Compound	Space group	Case	Functional	Result
TlNaSe2	#187	-	DFT (PBEsol)	bulk modulus K 28 GPa
Sc4Se3SCl4	Fmm2	-1% biaxial strain in the (001) plane	LAK	calculated energy gap 1.93 eV
Sn2CdCaP4	#82	-	HSE06 hybrid DFT	calculated energy gap 1.49 eV
Na2Li2PtO4	C2/m	-	DFT (PBEsol)	bulk modulus K 69 GPa